{"formula": "Ca2MgHg", "sg": "Fm-3m", "case": "wavelength: 555, thickness: 10", "xc": "PBEsol", "CIELAB yellow-blue coordinate b*": 3, "CIELAB chroma C*_ab": 4, "flat-surface solar absorptance [%]": 33, "light transmittance τ_v of a layer of thickness 10 nm under daylight illumination [%]": 35, "width of the hyperbolic energy window [eV]": 0.00, "polarization-dependent reflectance difference (555 nm) [points]": 0}
{"formula": "Li2Mg2In", "sg": "R-3m", "case": "wavelength: 300, thickness: 10", "xc": "PBEsol", "CIELAB yellow-blue coordinate b*": -3, "CIELAB chroma C*_ab": 5, "flat-surface solar absorptance [%]": 31, "light transmittance τ_v of a layer of thickness 10 nm under daylight illumination [%]": 11, "width of the hyperbolic energy window [eV]": 0.00, "polarization-dependent reflectance difference (300 nm) [points]": 9}
{"formula": "HfB12", "sg": "Fm-3m", "case": "wavelength: 633, thickness: 10", "xc": "r2SCAN", "CIELAB yellow-blue coordinate b*": -10, "CIELAB chroma C*_ab": 22, "flat-surface solar absorptance [%]": 40, "VLT of a 10 nm film [%]": 68, "width of the hyperbolic energy window [eV]": 0.00}
{"formula": "LiBaAu", "sg": "P-6m2", "case": "wavelength: 530, thickness: 10", "xc": "PBE", "CIELAB yellow-blue coordinate b*": -5, "CIELAB chroma C*_ab": 5, "flat-surface solar absorptance [%]": 31, "VLT of a 10 nm film [%]": 50, "width of the hyperbolic energy window [eV]": 0.00}
{"formula": "CsPd2P2", "sg": "I4/mmm", "case": "wavelength: 633, thickness: 10", "xc": "PBEsol", "CIELAB yellow-blue coordinate b*": 9, "CIELAB chroma C*_ab": 19, "flat-surface solar absorptance [%]": 52, "VLT of a 10 nm film [%]": 44, "width of the hyperbolic energy window [eV]": 0.89}
{"formula": "MgHgCd", "sg": "P4mm", "case": "wavelength: 300, thickness: 10", "xc": "PBEsol", "CIELAB yellow-blue coordinate b*": 0.00, "CIELAB chroma C*_ab": 1, "flat-surface solar absorptance [%]": 13, "light transmittance τ_v of a layer of thickness 10 nm under daylight illumination [%]": 18, "width of the hyperbolic energy window [eV]": 0.00, "polarization-dependent reflectance difference (300 nm) [points]": 7}
{"formula": "BaPtP", "sg": "P63/mmc", "case": "wavelength: 633, thickness: 10", "xc": "r2SCAN", "CIELAB yellow-blue coordinate b*": 19, "CIELAB chroma C*_ab": 20, "flat-surface solar absorptance [%]": 48, "VLT of a 10 nm film [%]": 57, "width of the hyperbolic energy window [eV]": 0.82}
{"formula": "LiMg2Pt", "sg": "Fm-3m", "case": "wavelength: 800, thickness: 10", "xc": "PBEsol", "CIELAB yellow-blue coordinate b*": 18, "CIELAB chroma C*_ab": 19, "flat-surface solar absorptance [%]": 25, "light transmittance τ_v of a layer of thickness 10 nm under daylight illumination [%]": 44, "width of the hyperbolic energy window [eV]": 0.00, "polarization-dependent reflectance difference (800 nm) [points]": 0}
{"formula": "Sr2PtGaGe2", "sg": "P-6m2", "case": "wavelength: 633, thickness: 10", "xc": "r2SCAN+rVV10", "CIELAB yellow-blue coordinate b*": -2, "CIELAB chroma C*_ab": 6, "flat-surface solar absorptance [%]": 51, "light transmittance τ_v of a layer of thickness 10 nm under daylight illumination [%]": 40, "width of the hyperbolic energy window [eV]": 0.00, "polarization-dependent reflectance difference (633 nm) [points]": 19}
{"formula": "LuFe2Si2", "sg": "I4/mmm", "case": "wavelength: 633, thickness: 10", "xc": "PBEsol", "CIELAB yellow-blue coordinate b*": 0.00, "CIELAB chroma C*_ab": 2, "flat-surface solar absorptance [%]": 47, "light transmittance τ_v of a layer of thickness 10 nm under daylight illumination [%]": 34, "width of the hyperbolic energy window [eV]": 0.00, "polarization-dependent reflectance difference (633 nm) [points]": 25}
{"formula": "Sr3Tl13", "sg": "Im-3m", "case": "wavelength: 532, thickness: 10", "xc": "PBEsol", "CIELAB yellow-blue coordinate b*": 3, "CIELAB chroma C*_ab": 3, "flat-surface solar absorptance [%]": 18, "light transmittance τ_v of a layer of thickness 10 nm under daylight illumination [%]": 30, "width of the hyperbolic energy window [eV]": 0.00, "polarization-dependent reflectance difference (532 nm) [points]": 0}
{"formula": "PbThTe", "sg": "I4/mmm", "case": "wavelength: 1550, thickness: 10", "xc": "r2SCAN+rVV10", "CIELAB yellow-blue coordinate b*": -3, "CIELAB chroma C*_ab": 4, "flat-surface solar absorptance [%]": 52, "light transmittance τ_v of a layer of thickness 10 nm under daylight illumination [%]": 24, "width of the hyperbolic energy window [eV]": 0.63, "polarization-dependent reflectance difference (1550 nm) [points]": 46}
{"formula": "SrPd2Si2", "sg": "I4/mmm", "case": "wavelength: 800, thickness: 10", "xc": "PBEsol", "CIELAB yellow-blue coordinate b*": 25, "CIELAB chroma C*_ab": 25, "flat-surface solar absorptance [%]": 37, "light transmittance τ_v of a layer of thickness 10 nm under daylight illumination [%]": 51, "width of the hyperbolic energy window [eV]": 0.00, "polarization-dependent reflectance difference (800 nm) [points]": 14}
{"formula": "HfAl2B6", "sg": "P6/mmm", "case": "wavelength: 555, thickness: 10", "xc": "PBEsol", "CIELAB yellow-blue coordinate b*": 8, "CIELAB chroma C*_ab": 14, "flat-surface solar absorptance [%]": 45, "light transmittance τ_v of a layer of thickness 10 nm under daylight illumination [%]": 37, "width of the hyperbolic energy window [eV]": 0.00, "polarization-dependent reflectance difference (555 nm) [points]": 15}
{"formula": "Sn2As12P7", "sg": "P-3", "case": "wavelength: 633, thickness: 10", "xc": "r2SCAN", "CIELAB yellow-blue coordinate b*": -2, "CIELAB chroma C*_ab": 2, "flat-surface solar absorptance [%]": 57, "light transmittance τ_v of a layer of thickness 10 nm under daylight illumination [%]": 26, "width of the hyperbolic energy window [eV]": 0.00, "polarization-dependent reflectance difference (633 nm) [points]": 9}
{"formula": "NaW3O9", "sg": "P-3m1", "case": "wavelength: 633, thickness: 10", "xc": "r2SCAN", "CIELAB yellow-blue coordinate b*": -25, "CIELAB chroma C*_ab": 26, "flat-surface solar absorptance [%]": 53, "light transmittance τ_v of a layer of thickness 10 nm under daylight illumination [%]": 97, "width of the hyperbolic energy window [eV]": 0.00, "polarization-dependent reflectance difference (633 nm) [points]": 0}